DFT results

Compound & Case & Method & Remark & Offset of the highest occupied level from that of the polar Pca2_1 film, aligned at the anions [eV] & Lowest unoccupied level relative to that of the polar Pca21 film, aligned at the anions [eV] \\
\hline
Ca-substituted Pbca HfO$_{2}$ (antipolar orthorhombic), Ca/(all cations) = 6.25%, compensating O vacancy site fraction = 3.12% & Hf$_{30}$Ca$_{2}$O$_{62}$ SQS supercell, one configuration, matched to the polar phase's (001) plane at -2% biaxial strain, own lowest-energy orientation & HSE06 on r2SCAN+rVV10 geometries & not checked against measurements & -0.09 & 0.02 \\
Gd-doped m-HfO$_{2}$ (P21/c), 6.25 cat% Gd, with 1.56% compensating O vacancies & Hf$_{30}$Gd$_{2}$O$_{63}$ SQS supercell, one configuration, matched to the polar phase's (111) plane at 0% biaxial strain, own lowest-energy orientation & HSE06 on r2SCAN+rVV10 geometries & not checked against measurements; the monoclinic phase is strongly distorted; 4f levels left out & -0.05 & 0.62 \\
Sn-alloyed polar Pca2₁ HfO$_{2}$ with Sn on 6.25% of cation sites & Hf$_{30}$Sn$_{2}$O$_{64}$ SQS supercell, one configuration, matched to the polar phase's (001) plane at 0% biaxial strain, own lowest-energy orientation & HSE06 on r2SCAN+rVV10 geometries & not checked against measurements & 0.00 & 0.00 \\
Zn-doped tetragonal (P42/nmc) Hf$_{0.5}$Zr$_{0.5}$O$_{2}$ with Zn on 3.12% of cation sites and compensating vacancies on 1.56% of O sites & Zr$_{16}$Hf$_{15}$ZnO$_{63}$ SQS supercell, one configuration, matched to the polar phase's (111) plane at -2% biaxial strain, own lowest-energy orientation & HSE06 on r2SCAN+rVV10 geometries & not checked against measurements; the tetragonal cell is distorted, and is tetragonal only on average & -0.11 & 0.28 \\
Mg-doped m-HfO$_{2}$ (P21/c), 6.25 cat% Mg, with 3.12% compensating O vacancies & Hf$_{30}$Mg$_{2}$O$_{62}$ SQS supercell, one configuration, matched to the polar phase's (001) plane at -2% biaxial strain, own lowest-energy orientation & HSE06 on r2SCAN+rVV10 geometries & not checked against measurements & -0.12 & -0.13 \\
Mg-doped m-Hf$_{0.5}$Zr$_{0.5}$O$_{2}$ (P21/c), 6.25 cat% Mg, with 3.12% compensating O vacancies & Hf$_{15}$Zr$_{15}$Mg$_{2}$O$_{62}$ SQS supercell, one configuration, matched to the polar phase's (001) plane at -2% biaxial strain, own lowest-energy orientation & HSE06 on r2SCAN+rVV10 geometries & not checked against measurements & -0.13 & -0.15 \\
Y-doped m-ZrO$_{2}$ (P21/c), 12.5 cat% Y, with 3.12% compensating O vacancies & Zr$_{28}$Y$_{4}$O$_{62}$ SQS supercell, one configuration, matched to the polar phase's (001) plane at +2% biaxial strain, own lowest-energy orientation & HSE06 on r2SCAN+rVV10 geometries & not checked against measurements; a more distorted form of the stress-free polar phase is lower & -0.03 & 0.11 \\
Sc-substituted Pbca HfO$_{2}$ (antipolar orthorhombic), Sc/(all cations) = 6.25%, compensating O vacancy site fraction = 1.56% & Hf$_{30}$Sc$_{2}$O$_{63}$ SQS supercell, one configuration, matched to the polar phase's (001) plane at -1% biaxial strain, own lowest-energy orientation & HSE06 on r2SCAN+rVV10 geometries & not checked against measurements & -0.13 & -0.05 \\
Al-substituted Pbca HfO$_{2}$ (antipolar orthorhombic), Al/(all cations) = 12.5%, compensating O vacancy site fraction = 3.12% & Hf$_{28}$Al$_{4}$O$_{62}$ SQS supercell, one configuration, matched to the polar phase's (001) plane at 0% biaxial strain, own lowest-energy orientation & HSE06 on r2SCAN+rVV10 geometries & not checked against measurements; a more distorted form of the stress-free polar phase is lower & 0.08 & 0.13 \\
Hf$_{0.5}$Zr$_{0.5}$O$_{2}$ (polar orthorhombic Pca2₁) doped with Lu on 6.25% of the cation sublattice and charge-balanced by vacancies on 1.56% of O sites & Hf$_{15}$Zr$_{15}$Lu$_{2}$O$_{63}$ SQS supercell, one configuration, matched to the polar phase's (001) plane at 0% biaxial strain, own lowest-energy orientation & HSE06 on r2SCAN+rVV10 geometries & not checked against measurements & 0.00 & 0.00 \\
ZrO$_{2}$ (polar orthorhombic Pca2₁) doped with Ca on 6.25% of the cation sublattice and charge-balanced by vacancies on 3.12% of O sites & Zr$_{30}$Ca$_{2}$O$_{62}$ SQS supercell, one configuration, matched to the polar phase's (001) plane at 0% biaxial strain, own lowest-energy orientation & HSE06 on r2SCAN+rVV10 geometries & not checked against measurements; the polar phase is strongly distorted; the best-oriented polar phase is strongly distorted & 0.00 & 0.00 \\